DFT results

At the r2SCAN+rVV10+SOC level, Sn2S3Te (P-3m1) shows a volume of 25.7 Å³/atom.
At the LDA level, LiMgBi (P6_3mc, #186) shows a volume of 24.3 Å³/atom.
According to HISS, Ta4ZrNbC2N4 (Cm) has a density of states within about 0.4 eV of the Fermi level of 0.228 states/eV per atom and an energy of mixing from Ta2NbCN2 and Ta2ZrCN2 in the Pm structure of 5.164 meV/atom.
At the GGA-PBEsol level, GaAl2B2As5 (R3m, #160) (remark: doubtful: the gap is so narrow that the bands may be inverted) shows a mean electron effective mass of 0.23 m_e.
At the GGA-PBEsol level, Ba2Mg2Se3S (Pmm2, #25) shows a formation energy of -1.69 eV/atom.
At the r2SCAN+rVV10+SOC level, PbHg2ZnTe4 (P-4m2, #115) (remark: doubtful: the gap is so narrow that the bands may be inverted) shows a mean electron effective mass of 0.16 m_e.
At the HSE level, RbK2TlBr4 (P2/m, #10) (lattice parameters set to RbK2TlCl4 values) shows a lowest optical phonon at the zone centre (negative if imaginary) of 24.72 cm⁻¹.
According to GGA-PBEsol, Pd2Tl3 (P-3m1) (-1.6% biaxial strain in the (10-10) plane) has a lowest optical phonon at the zone centre (negative if imaginary) of 57.38 cm⁻¹.
According to HSE12s, Zn5S4Te (P3m1, #156) (uniaxial [1-100] strain of -3%) has a volume of 21.4 Å³/atom.
At the rVV10 level, WMoS4 (Cm, #8) shows a highest zone-centre vibration of the computed cell of 430.3 cm⁻¹.
At the rVV10 level, CrZrCN (R3m, #160) (remark: not the ground state) shows a formation energy of -0.72 eV/atom.
At the GGA-PBEsol level, Zn2TaN3 (Cmc2_1, #36) shows a volume of 12.4 Å³/atom.
At the WC level, platinum diarsenide (C2/c, #15) shows a calculated smallest direct gap of 0.696 eV.
At the Stillinger-Weber (force field) level, Zn2SeTe (P3m1, #156) shows an elastic constant C44 of 22.78 GPa, a Poisson's ratio (Hill average) of 0.322, a longitudinal speed of sound in a polycrystal of 4.511 km/s, a transverse speed of sound in a polycrystal of 2.314 km/s and an elastic Debye temperature of 261.9 K.
At the LDA level, MgSnS3 (R-3, #148) shows a calculated band gap of 1.27 eV.
At the AM05 level, Ta2GaC MAX phase (P63/mmc) (-1.2% biaxial strain in the (0001) plane) shows a density of states within about 0.2 eV of the Fermi level of 0.362 states/eV per atom, an energy relative to the unstrained cell of 4.198 meV/atom and a mean in-plane stress, positive in tension of -4.072 GPa.
At the HSE level, CsBaCO3F (P-6m2) (on the lattice of CsSrCO3F) shows a calculated smallest direct gap of 6.293 eV.
According to HSE, Rb2AgRhF6 (Fm-3m) has a density of 4.870 g/cm³, a mean distance to the nearest neighbour of 2.251 Å, a lattice constant a of 8.776 Å and a mean distance from the Ag site to its 6 nearest neighbours of 2.405 Å.
At the r²SCAN level, KGeF3 (P21/m) shows a formation energy of -2.63 eV/atom.
At the HSE06+D3 level, silyl chloride (Pmn2_1, #31) shows a volume of 16.9 Å³/atom.
According to CAM-B3LYP, monoclinic disilver carbonate (under an applied pressure of 10 GPa) (remark: without LO-TO splitting) has a highest zone-center phonon frequency of 1630 cm-1.
At the PET-OMat-S (machine-learned potential) level, MgB2GeO6 (R-3, #148) shows an elastic constant C44 of 66.94 GPa, a Poisson's ratio (Hill average) of 0.229, a longitudinal speed of sound in a polycrystal of 8.395 km/s, a transverse speed of sound in a polycrystal of 4.977 km/s and an elastic Debye temperature of 788.3 K.
According to mBEEF, LaCo2SnSi (I4mm, #107) (lattice parameters set to LaCo2SiGe values) has a density of states within about 0.2 eV of the Fermi level of 0.460 states/eV per atom.
According to PET-OMat-S (machine-learned potential), ZrMoZn4 (F-43m, #216) ((111)-plane biaxial strain: +0.5%) (remark: without LO-TO splitting) has a highest zone-center phonon frequency of 308 cm-1.